Simulation summary

crystal, space group, system, method, remark, result
NiPt6In, P4/mmm, -1% biaxial strain in the (100) plane, WC, -, electronic density of states near the Fermi level (within about 0.2 eV) 1.271 states/eV per atom
Mo2InGaO8, Imm2, +4.5% shear strain between [001] and [010], MS-B86bl, -, calculated bandgap 0.0 eV
Sr3Cu2O5, "Immm, no. 71", -, MACE-MPA-0 (machine-learned potential), without LO-TO splitting, highest-frequency Γ mode without LO–TO splitting 476 cm-1
SrMgSb, I4/mmm, -, DFT (r2SCAN), -, formation energy -0.9 eV atom⁻¹
Ca3Mg6BiSb2As3, P31m, -, hybrid DFT (HSE06), -, calculated bandgap 1.5 eV
Fe4TiSi3, "P4/mmm, no. 123", "biaxial ε∥ = -2%, (001) plane", DFT (r2SCAN), -, atomic volume 10 Å³/atom
Ti2Al3Co3, "R-3m, no. 166", -, DFT-PBEsol, -, formation energy -0.4 eV atom⁻¹
FePd5, Cmmm, -, EAM (force field), without LO-TO splitting, highest-frequency Γ mode without LO–TO splitting 224 cm-1
BaPdPO6, P312, -, DFT-PBEsol, -, incompressibility 115 GPa
Hf2TiS6, "C2/m, no. 12", -, r2SCAN+D3(BJ), -, ρ 5.201 g/cm3; average nearest-neighbor distance ⟨dNN⟩ 2.474 Å; lattice parameter along the a axis 13.15 Å; b lattice parameter 3.556 Å; c lattice constant 8.465 Å; conventional unit cell angle β 105.5 °
Sc4LiCu2Zn, "R-3m, no. 166", -, r2SCAN+SOC, -, electronic density of states near the Fermi level (within about 0.2 eV) 0.799 states/eV per atom
infinite-layer GdNiO2, -, -, HSEsol, -, magnetic moment 2.0 μ_B/atom
MnSn2O2Cl2, "C2/m, no. 12", parallel spin alignment, rev-vdW-DF2, -, atomic volume 20 Å³/atom
Y2CoWO6, "R-3, no. 148", ferromagnetically ordered, DFT (LDA), -, calculated bandgap 0.0 eV
MoSi3C4, "Amm2, no. 38", at p = 6 GPa, M06-SX, -, calculated bandgap 0.0 eV
S2As2O9, "P21/c, no. 14", at p = 1.5 GPa, r2SCAN+D3(BJ), -, harmonic average of the effective mass of holes over crystal directions 2.172 mₑ